{"compound": "amorphous InGaZnO₄", "system": "O atom (bonded to 2 In, 1 Ga and 1 Zn; 3.34 Å from the defect) at an O vacancy (charge +2; the missing O was bonded to 3 In and 1 Ga; nearest metals In at 2.2 Å, Ga at 2.2 Å, In at 2.4 Å, In at 2.9 Å and Zn at 3.5 Å)", "method": "r2SCAN", "remark": "not checked against measurements; a learned potential made the glass; without the cell's charged background, about 0.2 eV higher per unit of positive charge; with the core hole its sign may differ", "initial-state O 1s binding-energy shift (relative to its element's mean in the defect-free film) [eV]": 0.70, "initial-state O 1s binding-energy shift (relative to the same atom without the defect) [eV]": -0.04}
{"compound": "α-cristobalite SiO2(101) with 4.9 single silanols per nm²", "system": "F atom (bonded to Al) of intact adsorbed AlF3, coverage 0.61 per nm²", "method": "r2SCAN ΔSCF on r2SCAN+rVV10 geometries", "remark": "not checked against measurements", "core-level F 1s binding-energy shift (relative to F bonded to Al in gaseous AlF3) [eV]": -2.03, "initial-state part of the F 1s shift (relative to F bonded to Al in gaseous AlF3) [eV]": -1.34, "final-state (screening) part of the F 1s shift (relative to F bonded to Al in gaseous AlF3) [eV]": -0.69}